First-principles data

Crystal & Symmetry & Case & Functional & Lowest Γ-point phonon frequency excluding acoustic modes (imaginary reported as negative) [cm-1] \\
\hline
1T-TiSe2 & P-3m1 & +1.6% biaxial strain in the (0001) plane, other dimensions held & LDA & 139.9 \\
lithium zinc nitride & F$\bar{4}$3m & +1.6% equibiaxial strain in (110), other strain components zero & CHGNet 0.3.0 (machine-learned potential) & 190.3 \\
Ga6N5P & Cm & - & MACE-MPA-0 (machine-learned potential) & 93.93 \\
Co2Cl3Br3 & - & sheet & PET-OMat-S (machine-learned potential) & 85.32 \\